When substitutional Mn on the Cr site in CrCu7 (Fm-3m, cubic) (1 out of 4) is calculated with GGA-PBEsol, the lattice constant a is 7.208 Å, the mean distance from the doped site to its 12 nearest neighbours is 2.541 Å and the change in volume per atom is -0.187 %.
We ran r2SCAN meta-GGA on ordered Mg0.5Cd0.25Zn0.25O (I-42m, tetragonal) and found that its lattice constant a is 4.708 Å and its lattice constant c is 9.238 Å.